Within rev-vdW-DF2, Ta(HBr)(NH)Br3 adsorbed on the N termination of epsilon-TaN(10-11) is found to have a smallest bond length between Ta of the adsorbate and N of the surface of 1.98 Å, a shortest adsorbate-surface Ta-Ta bond length of 2.79 Å, a smallest bond length between Br of the adsorbate and Ta of the surface of 2.70 Å, a smallest bond length between N of the adsorbate and Ta of the surface of 2.18 Å, a r_max(Ta–Br), adsorbate-internal bonds of 2.88 Å and a r(Br–H) within the adsorbate of 1.46 Å.